{"formula": "InMgSc6", "sg": "Fm-3m", "xc": "r²SCAN", "theoretical band gap [eV]": 0.00}
{"formula": "Hf3SeSi4", "sg": "I-4m2", "case": "(001) slab", "xc": "r²SCAN", "vacuum work function [eV]": 4.88}
{"formula": "MgRhSn2", "sg": "Pnma", "case": "(001) surface", "xc": "r²SCAN", "specific surface energy [J m⁻²]": 0.65}
{"formula": "GeNiTi", "sg": "Pnma", "xc": "r²SCAN", "V/N [Å³/atom]": 13.7}
{"formula": "O7V3", "sg": "C2", "case": "(110) slab", "xc": "r²SCAN", "remark": "perhaps lowered by a distortion", "specific surface energy [J m⁻²]": 0.37}
{"formula": "Ag4S6SnTi", "sg": "P3", "case": "chlorine-for-sulfur substitution", "xc": "derived from HSE06, and from a hydrogen-like model (on r2SCAN+rVV10's band mass), and from the study of a defect (r2SCAN+rVV10, against HSE06's band edges)", "defect formation energy of the ionised donor at the conduction band edge [eV]": 0.13}
{"formula": "MnMoN2", "sg": "P63/mmc", "xc": "r²SCAN", "highest magnetic moment on any atom [Bohr magnetons]": 3.93, "μ_0M [T]": 0.00, "ferromagnetic stabilization energy relative to the lowest competing magnetic order [meV per magnetic atom]": -169}
{"formula": "Al3F11", "sg": "I41/amd", "xc": "r²SCAN", "net magnetic moment μ [μB/atom]": 0.00}
{"formula": "AlAsSZn", "sg": "R3m", "xc": "r²SCAN", "electronic part of the relative permittivity at the r²SCAN level": 6.75}
{"formula": "CeO16Th7", "sg": "Fmmm", "xc": "DD-r2SCANH with spin-orbit coupling", "theoretical band gap [eV]": 4.03}
{"formula": "La2O6Te", "sg": "P212121", "xc": "GGA-PBEsol", "ΔH_f [eV atom⁻¹]": -2.58}
{"formula": "O25P6Si2Sn3", "sg": "R-3", "case": "(10-14) slab", "xc": "r²SCAN", "specific surface energy [J m⁻²]": 1.48}